Relaxed structures from a DFT study of interstitial Cu at the Sb core of the 30° Shockley partial in AlSb (F-43m)

They can include metastable forms and reference structures, such as a clean host or a free molecule. Learned potentials proposed many of the starting structures, and made any amorphous part.

The defect in the dipole's cell (Al288CuSb288, charge +1), relaxed in r2SCAN:
577
Lattice="23.3494 -21.4254 1.0394 22.1577 21.4254 -0.9375 0 0 17.4789" pbc="T T T"
Sb 13.614 10.258 -0.4
Al 16.159 11.14 -0.267
Al 31.294 11.137 -0.33
Sb 18.736 6.684 -0.223
Sb 26.313 6.668 -0.182
Al 21.267 7.567 -0.181
Al 28.828 7.553 -0.239
Sb 21.232 10.239 -0.192
Sb 28.791 10.225 -0.242
Al 23.759 11.124 -0.186
Sb 16.185 13.818 -0.235
Al 18.726 14.702 -0.157
Al 26.274 14.687 -0.18
Al 18.804 4.013 -0.144
Al 26.387 3.996 -0.12
Sb 23.756 13.799 -0.147
Sb 18.792 17.377 -0.064
Sb 26.298 17.363 -0.097
Al 24.004 0.433 0.038
Al 16.574 0.455 0.046
Al 21.33 18.284 -0.037
Sb 14.12 -0.49 0.131
Al 14.141 -3.175 0.299
Al 29.27 -3.116 0.254
Sb 31.911 -7.558 0.424
Sb 34.464 -3.907 0.417
Al 11.684 -6.872 0.499
Al 34.443 -6.608 0.524
Sb 11.711 -4.24 0.506
Sb 9.135 -7.633 0.641
Al 6.642 -3.154 0.771
Al 37.026 -3.063 0.91
Sb 6.694 -0.459 0.93
Al 4.245 0.484 1.044
Sb 44.9 -0.461 1.166
Al 42.4 0.448 1.232
Sb 4.602 3.142 1.321
Sb 37.194 -0.404 1.366
Al 7.165 4.011 1.386
Sb 7.233 6.69 1.498
Al 37.578 4.079 1.616
Al 9.776 7.564 1.617
Sb 37.619 6.74 1.655
Sb 12.44 3.074 1.813
Sb 35.071 3.258 1.809
Al 32.587 7.617 1.804
Sb 32.568 10.278 1.83
Al 12.343 11.181 1.755
Al 14.969 4.006 1.948
Sb 14.92 6.685 1.856
Sb 30.095 6.678 1.938
Al 17.46 7.58 1.941
Sb 17.433 10.252 1.932
Sb 10.433 -0.673 1.994
Al 30.16 4.001 2.004
Sb 22.535 6.67 2.009
Al 25.056 7.557 2.004
Sb 25.015 10.23 1.995
Al 19.971 11.135 1.99
Al 27.534 11.113 1.951
Sb 19.98 13.809 2.031
Sb 27.521 13.785 1.986
Al 22.509 14.699 2.049
Sb 32.741 -0.452 2.12
Sb 20.08 3.109 2.06
Sb 27.654 3.107 2.068
Al 22.605 3.998 2.079
Sb 22.56 17.375 2.142
Al 25.083 18.281 2.116
Sb 25.304 -0.459 2.218
Al 12.815 0.442 2.242
Al 20.246 0.441 2.24
Al 27.815 0.435 2.181
Sb 17.737 -0.452 2.287
Sb 20.4 -18.298 2.396
Al 22.917 -17.39 2.359
Sb 22.99 -14.714 2.442
Al 22.989 -6.688 2.449
Sb 22.93 -4.015 2.375
Al 17.88 -3.127 2.404
Al 25.451 -3.129 2.381
Al 17.971 -13.807 2.506
Al 25.515 -13.821 2.453
Sb 17.976 -11.136 2.533
Sb 25.543 -11.145 2.484
Al 28.071 -10.255 2.53
Al 20.491 -10.249 2.485
Sb 20.47 -7.575 2.466
Sb 28.07 -7.579 2.501
Al 15.421 -6.713 2.549
Sb 15.38 -4.036 2.495
Sb 30.564 -4.009 2.481
Al 33.09 -3.074 2.533
Al 30.601 -6.685 2.582
Al 10.398 -3.289 2.617
Al 35.056 0.719 2.618
Sb 33.166 -11.173 2.695
Al 12.935 -10.292 2.674
Sb 12.921 -7.628 2.709
Sb 35.716 -7.551 2.743
Al 7.874 -6.759 2.84
Sb 7.885 -4.094 2.904
Al 38.267 -6.696 2.979
Al 8.159 0.447 3
Sb 38.325 -4.02 3.07
Al 40.888 -3.142 3.169
Sb 3.079 -0.461 3.237
Al 0.586 0.458 3.301
Sb 41.152 -0.473 3.398
Al 38.654 0.4 3.502
Sb 8.469 3.081 3.569
Sb 38.802 3.101 3.75
Al 11.039 3.887 3.909
Sb 11.036 6.641 3.923
Al 36.366 7.608 3.861
Al 33.869 4.178 4.005
Sb 33.828 6.817 3.995
Al 13.634 7.601 3.999
Sb 13.605 10.277 3.986
Al 31.31 11.136 4.036
Sb 18.748 6.664 4.124
Al 28.836 7.566 4.127
Sb 28.798 10.238 4.125
Al 16.16 11.144 4.106
Sb 16.173 13.824 4.141
Sb 16.259 3.111 4.173
Sb 31.426 3.106 4.176
Al 18.806 3.99 4.23
Al 26.39 3.997 4.247
Sb 26.321 6.671 4.187
Al 21.278 7.565 4.188
Sb 21.234 10.238 4.177
Al 23.762 11.127 4.184
Sb 23.768 13.804 4.221
Al 18.717 14.702 4.218
Al 26.29 14.695 4.188
Al 31.521 0.411 4.33
Sb 23.877 3.107 4.273
Sb 18.772 17.377 4.319
Sb 26.341 17.376 4.27
Al 21.308 18.281 4.339
Sb 21.54 -0.456 4.414
Sb 29.02 -0.461 4.411
Al 16.425 0.442 4.442
Al 24.045 0.437 4.395
Sb 24.162 -18.289 4.539
Sb 13.897 -0.481 4.538
Al 19.144 -17.4 4.597
Al 26.696 -17.383 4.554
Sb 26.779 -14.708 4.641
Al 21.728 -13.822 4.635
Sb 24.256 -7.579 4.644
Sb 19.152 -4.02 4.585
Sb 26.73 -4.022 4.589
Al 21.663 -3.127 4.551
Al 29.255 -3.122 4.631
Sb 19.212 -14.72 4.674
Al 29.313 -13.814 4.712
Sb 21.748 -11.145 4.667
Sb 29.352 -11.135 4.73
Al 16.719 -10.258 4.73
Al 24.27 -10.254 4.665
Sb 16.698 -7.588 4.719
Al 19.209 -6.694 4.653
Al 26.784 -6.695 4.672
Al 14.102 -3.157 4.672
Sb 14.214 -11.161 4.827
Sb 31.915 -7.555 4.791
Sb 34.483 -3.905 4.781
Al 31.889 -10.247 4.854
Al 11.626 -6.702 4.877
Al 34.449 -6.608 4.891
Sb 11.592 -4.001 4.889
Sb 9.13 -7.619 5.01
Al 6.708 -3.16 5.136
Sb 6.973 -0.475 5.241
Al 35.116 0.718 5.233
Cu 12.985 5.339 5.17
Al 37.067 -3.097 5.259
Al 4.442 0.454 5.376
Sb 44.82 -0.462 5.561
Al 42.322 0.45 5.639
Sb 37.431 -0.473 5.715
Sb 4.63 3.127 5.683
Al 7.178 4.011 5.756
Sb 7.235 6.692 5.858
Al 37.605 4.081 5.955
Sb 37.628 6.742 6.025
Sb 35.116 3.234 6.133
Al 9.768 7.57 6.101
Sb 12.337 3.006 6.227
Al 32.581 7.627 6.207
Sb 32.565 10.285 6.214
Al 12.332 11.189 6.15
Al 14.97 3.961 6.338
Al 30.149 4.007 6.341
Sb 14.932 6.704 6.288
Sb 30.089 6.682 6.307
Al 17.531 7.57 6.298
Sb 17.426 10.241 6.303
Al 27.534 11.11 6.322
Sb 20.087 3.111 6.433
Sb 27.645 3.107 6.439
Al 22.611 3.999 6.448
Sb 22.534 6.671 6.383
Al 25.057 7.556 6.372
Sb 25.015 10.228 6.364
Al 19.97 11.126 6.361
Sb 19.982 13.802 6.396
Sb 27.518 13.781 6.362
Al 22.512 14.697 6.414
Sb 32.961 -0.391 6.473
Sb 22.567 17.373 6.499
Al 25.09 18.285 6.471
Sb 17.767 -0.458 6.594
Sb 25.272 -0.463 6.611
Al 20.269 0.441 6.575
Al 27.772 0.435 6.582
Al 22.905 -17.388 6.733
Sb 20.383 -18.296 6.77
Sb 22.985 -14.712 6.813
Al 25.509 -13.812 6.825
Sb 20.468 -7.575 6.843
Al 22.987 -6.69 6.824
Sb 15.383 -4.043 6.84
Sb 22.926 -4.017 6.752
Sb 30.59 -3.987 6.844
Al 17.883 -3.133 6.759
Al 25.446 -3.131 6.755
Al 12.706 0.346 6.797
Al 17.977 -13.804 6.873
Sb 17.977 -11.134 6.908
Sb 25.543 -11.137 6.853
Al 20.492 -10.248 6.858
Al 28.074 -10.246 6.906
Sb 28.079 -7.568 6.871
Al 15.427 -6.718 6.905
Al 33.121 -3.039 6.89
Al 12.935 -10.295 7.01
Sb 12.925 -7.633 7.005
Al 30.614 -6.669 6.95
Sb 33.159 -11.167 7.066
Sb 35.71 -7.545 7.117
Al 7.871 -6.767 7.22
Al 10.378 -3.28 7.19
Sb 7.867 -4.103 7.312
Al 38.26 -6.692 7.364
Sb 38.306 -4.013 7.468
Sb 3.124 -0.455 7.53
Al 40.866 -3.132 7.553
Al 0.625 0.459 7.616
Al 7.997 0.486 7.554
Sb 10.373 -0.652 7.807
Sb 41.057 -0.456 7.821
Al 38.551 0.475 7.964
Sb 8.442 3.115 7.964
Sb 38.785 3.149 8.135
Al 36.363 7.614 8.227
Al 33.868 4.056 8.348
Sb 11.058 6.626 8.299
Al 11.021 3.929 8.355
Sb 33.853 6.727 8.353
Al 13.584 7.578 8.441
Sb 13.609 10.264 8.351
Al 31.295 11.137 8.409
Sb 31.391 3.134 8.534
Sb 18.733 6.681 8.53
Al 28.828 7.553 8.501
Sb 21.232 10.239 8.55
Sb 28.791 10.225 8.497
Al 16.158 11.135 8.485
Sb 16.184 13.814 8.505
Al 31.608 0.472 8.616
Sb 16.269 3.115 8.563
Sb 23.872 3.104 8.647
Al 18.805 4.009 8.594
Al 26.388 3.996 8.62
Sb 26.312 6.668 8.56
Al 21.27 7.567 8.561
Al 23.76 11.124 8.554
Sb 23.756 13.799 8.593
Al 18.725 14.7 8.584
Al 26.275 14.687 8.559
Sb 26.298 17.363 8.643
Sb 29.099 -0.451 8.745
Sb 18.791 17.376 8.676
Al 21.33 18.283 8.703
Sb 21.492 -0.455 8.798
Al 24.004 0.433 8.779
Al 16.583 0.45 8.787
Sb 24.171 -18.29 8.899
Al 26.703 -17.386 8.912
Al 21.648 -3.126 8.923
Sb 14.134 -0.503 8.893
Al 19.144 -17.394 8.976
Sb 19.212 -14.715 9.047
Sb 26.778 -14.71 9.003
Al 21.729 -13.82 9.008
Sb 21.752 -11.144 9.038
Al 24.274 -10.252 9.037
Sb 24.264 -7.577 9.013
Al 19.195 -6.691 9.026
Al 26.791 -6.688 9.041
Sb 19.134 -4.015 8.958
Sb 26.741 -4.014 8.956
Al 14.146 -3.189 9.043
Al 29.27 -3.116 8.993
Al 29.314 -13.826 9.081
Sb 29.353 -11.143 9.1
Al 16.707 -10.258 9.101
Sb 16.681 -7.584 9.093
Sb 14.191 -11.14 9.197
Al 31.887 -10.245 9.228
Sb 31.909 -7.554 9.164
Al 11.684 -6.872 9.238
Sb 11.711 -4.239 9.246
Sb 34.464 -3.904 9.156
Al 34.441 -6.605 9.268
Sb 9.135 -7.633 9.381
Al 6.642 -3.153 9.511
Al 37.026 -3.062 9.65
Sb 6.699 -0.459 9.671
Al 4.248 0.484 9.783
Sb 44.9 -0.462 9.905
Al 42.4 0.448 9.971
Sb 37.194 -0.404 10.106
Sb 4.6 3.142 10.063
Al 7.161 4.016 10.146
Sb 7.23 6.695 10.238
Al 37.578 4.079 10.355
Sb 37.62 6.741 10.395
Sb 35.072 3.258 10.549
Al 9.776 7.558 10.453
Al 32.587 7.617 10.543
Al 12.338 11.185 10.513
Sb 12.434 3.071 10.569
Sb 14.913 6.688 10.62
Sb 32.567 10.278 10.57
Sb 10.436 -0.671 10.735
Al 14.957 4.012 10.707
Al 30.16 4.001 10.743
Sb 30.095 6.677 10.677
Al 17.45 7.578 10.699
Al 25.052 7.557 10.744
Sb 25.014 10.229 10.735
Sb 17.433 10.251 10.679
Al 19.97 11.134 10.733
Al 27.533 11.112 10.69
Sb 27.521 13.784 10.726
Sb 20.074 3.113 10.804
Sb 27.653 3.106 10.808
Al 22.6 3.998 10.818
Sb 22.528 6.671 10.754
Sb 19.98 13.809 10.771
Al 22.509 14.699 10.789
Sb 32.741 -0.451 10.86
Al 27.815 0.435 10.92
Sb 22.56 17.375 10.881
Al 25.083 18.281 10.856
Sb 25.304 -0.459 10.959
Sb 17.735 -0.449 11.034
Al 12.818 0.442 10.997
Al 20.243 0.445 10.983
Sb 20.399 -18.298 11.135
Al 22.916 -17.39 11.099
Sb 22.93 -4.015 11.115
Al 17.88 -3.125 11.144
Al 25.451 -3.129 11.121
Sb 22.988 -14.714 11.182
Al 17.972 -13.806 11.246
Al 25.513 -13.821 11.194
Sb 25.542 -11.145 11.224
Al 20.491 -10.249 11.225
Sb 20.47 -7.575 11.206
Sb 28.07 -7.579 11.241
Al 22.989 -6.688 11.189
Sb 15.381 -4.038 11.243
Sb 30.564 -4.008 11.221
Sb 17.976 -11.136 11.273
Al 28.071 -10.255 11.274
Al 15.421 -6.714 11.291
Al 30.601 -6.682 11.324
Al 33.09 -3.073 11.273
Sb 33.162 -11.173 11.433
Al 12.935 -10.291 11.413
Sb 12.921 -7.627 11.449
Al 10.398 -3.288 11.358
Al 35.056 0.72 11.358
Sb 35.715 -7.548 11.483
Al 7.873 -6.76 11.58
Sb 7.885 -4.094 11.644
Al 38.266 -6.697 11.721
Al 8.161 0.457 11.741
Sb 38.325 -4.02 11.809
Al 40.888 -3.141 11.909
Sb 3.081 -0.462 11.976
Al 0.587 0.458 12.04
Sb 41.152 -0.473 12.137
Al 38.654 0.401 12.242
Sb 8.495 3.083 12.305
Sb 38.802 3.101 12.49
Al 36.367 7.609 12.6
Al 11.068 3.912 12.684
Al 33.869 4.179 12.744
Sb 11.075 6.616 12.653
Sb 33.829 6.818 12.735
Sb 13.612 10.256 12.716
Al 13.605 7.564 12.777
Al 31.309 11.136 12.775
Sb 16.255 3.113 12.92
Sb 31.426 3.107 12.915
Sb 18.728 6.677 12.892
Sb 26.32 6.671 12.926
Al 21.26 7.563 12.932
Al 28.835 7.566 12.866
Sb 21.234 10.238 12.918
Sb 28.797 10.238 12.865
Al 16.153 11.144 12.851
Al 23.76 11.127 12.923
Sb 16.174 13.825 12.88
Al 26.289 14.695 12.928
Sb 23.874 3.108 13.012
Al 18.793 4.003 12.971
Al 26.387 3.997 12.986
Sb 23.767 13.803 12.961
Al 18.716 14.703 12.959
Sb 26.341 17.375 13.009
Al 24.043 0.438 13.135
Al 31.521 0.411 13.07
Sb 18.772 17.378 13.058
Al 21.308 18.282 13.079
Sb 21.538 -0.454 13.155
Sb 29.02 -0.46 13.151
Al 16.408 0.448 13.185
Sb 24.161 -18.29 13.279
Al 19.144 -17.4 13.337
Al 26.694 -17.384 13.295
Sb 19.151 -4.019 13.325
Sb 26.73 -4.022 13.329
Al 21.662 -3.126 13.291
Sb 13.881 -0.474 13.302
Sb 19.212 -14.72 13.414
Sb 26.776 -14.708 13.382
Al 21.728 -13.822 13.375
Sb 21.747 -11.145 13.407
Al 24.27 -10.254 13.405
Sb 24.257 -7.579 13.383
Al 19.208 -6.692 13.393
Al 26.784 -6.695 13.412
Al 14.098 -3.146 13.413
Al 29.255 -3.121 13.371
Al 29.311 -13.818 13.452
Sb 29.355 -11.137 13.471
Al 16.719 -10.258 13.47
Sb 16.698 -7.588 13.46
Sb 31.915 -7.552 13.532
Sb 34.483 -3.903 13.521
Sb 14.213 -11.16 13.566
Al 31.893 -10.244 13.592
Al 11.625 -6.7 13.616
Al 34.449 -6.605 13.632
Sb 11.59 -4 13.63
Sb 9.129 -7.62 13.75
Al 6.707 -3.159 13.875
Al 37.067 -3.096 13.998
Sb 6.974 -0.475 13.979
Al 35.116 0.719 13.973
Al 4.444 0.454 14.114
Sb 44.821 -0.462 14.3
Al 42.322 0.45 14.378
Sb 4.635 3.127 14.42
Sb 37.431 -0.472 14.454
Al 7.187 4.005 14.483
Sb 7.244 6.687 14.592
Al 37.605 4.081 14.695
Sb 37.628 6.742 14.764
Al 9.786 7.557 14.79
Sb 35.116 3.235 14.872
Al 32.581 7.627 14.946
Al 12.341 11.185 14.871
Sb 12.4 3.042 14.951
Sb 14.905 6.665 14.978
Sb 30.089 6.682 15.045
Sb 17.43 10.241 15.04
Sb 32.565 10.286 14.953
Al 14.943 3.982 15.07
Al 30.149 4.007 15.08
Sb 22.532 6.672 15.12
Al 17.445 7.564 15.06
Al 25.054 7.555 15.11
Sb 25.013 10.227 15.103
Al 19.966 11.128 15.099
Al 27.532 11.108 15.061
Sb 19.983 13.803 15.135
Sb 27.516 13.778 15.102
Sb 32.961 -0.391 15.212
Sb 20.083 3.115 15.171
Sb 27.644 3.107 15.177
Al 22.606 3.999 15.187
Al 22.512 14.698 15.153
Sb 22.568 17.374 15.239
Al 25.091 18.285 15.21
Sb 17.762 -0.456 15.332
Sb 25.272 -0.462 15.349
Al 20.263 0.445 15.314
Al 27.772 0.435 15.322
Sb 20.382 -18.296 15.51
Al 22.904 -17.389 15.473
Sb 22.925 -4.017 15.491
Al 17.88 -3.129 15.498
Al 25.445 -3.131 15.494
Al 12.663 0.423 15.541
Sb 22.984 -14.712 15.554
Al 17.977 -13.804 15.613
Al 25.509 -13.813 15.565
Sb 17.977 -11.134 15.648
Sb 25.544 -11.137 15.593
Al 20.492 -10.248 15.597
Al 28.075 -10.247 15.643
Sb 20.467 -7.575 15.582
Sb 28.08 -7.569 15.611
Al 15.425 -6.715 15.645
Al 22.987 -6.69 15.563
Sb 15.38 -4.04 15.579
Sb 30.59 -3.987 15.585
Al 33.121 -3.039 15.63
Al 12.935 -10.295 15.749
Sb 12.924 -7.632 15.744
Al 30.615 -6.669 15.69
Sb 33.166 -11.175 15.798
Sb 35.711 -7.547 15.854
Al 10.372 -3.284 15.932
Al 7.868 -6.771 15.959
Al 38.259 -6.69 16.101
Sb 7.863 -4.109 16.051
Sb 38.306 -4.011 16.207
Al 40.867 -3.131 16.292
Sb 3.124 -0.455 16.268
Al 8 0.481 16.294
Al 0.625 0.459 16.355
Sb 10.368 -0.665 16.547
Sb 41.058 -0.455 16.56
Al 38.552 0.475 16.703
Sb 8.457 3.111 16.692
Sb 38.785 3.149 16.875
Al 11.046 3.918 17.049
Sb 11.083 6.616 16.998
Al 36.362 7.614 16.967
Al 33.867 4.056 17.087
Sb 33.853 6.727 17.093
Al 13.613 7.569 17.126
Sb 16.277 3.114 17.282
Sb 31.391 3.134 17.273
Al 31.607 0.472 17.355
Sb 23.872 3.104 17.384
Sb 21.492 -0.455 17.533
Sb 29.099 -0.45 17.485
Sb 24.172 -18.29 17.638
Al 26.706 -17.387 17.647
Al 19.144 -17.394 17.716
Sb 26.782 -14.711 17.742
Al 21.728 -13.82 17.747
Sb 19.134 -4.015 17.696
Sb 26.741 -4.013 17.695
Al 21.648 -3.126 17.661
Sb 19.212 -14.716 17.787
Al 29.32 -13.829 17.808
Sb 21.752 -11.144 17.777
Sb 29.356 -11.146 17.837
Al 16.707 -10.258 17.84
Al 24.274 -10.252 17.775
Sb 16.681 -7.584 17.831
Sb 24.264 -7.576 17.752
Al 19.195 -6.69 17.764
Al 26.791 -6.688 17.779
Sb 14.19 -11.14 17.936
Al 31.892 -10.251 17.954
